Calculated properties

AlGaIn₂Sb₄ (P-4m2, No. 115), B_Ga center, site fraction 1/4 by HSE06 (remark: doubtful: it includes the strain energy of another functional's geometry) -> substitution energy 2.26 eV
FePt₃Si₄Y₂ (C222, No. 21), In_Si center (site 1 of 3), site fraction 1/12 by r2SCAN+SOC (remark: doubtful: it includes the strain energy of another functional's geometry) -> substitution energy 1.09 eV